* tetragonal Tl2Mg7Hg7Cd16S32 (P-42m): HSEsol energy of formation -0.77 eV/atom
* Ni2Zn3Sn2 (P63/mmc): DFT-r2SCAN net moment 0.00 μB/atom